First-principles data

Crystal	Functional	Valence band step from InP to BaSnF6 [eV]	Conduction band step from InP to BaSnF6 [eV]
BaSnF6(01-12)/InP(110) stack	r2SCAN+rVV10 with HSE06 band edges	-5.57	0.802